Calculated properties

With PBEsol, we obtain for wurtzite gallium arsenide (+4.5% shear strain between [11-20] and [1-100]) a strain energy per atom of 6.094 meV per atom and a shearing stress (τ) of 1.880 GPa.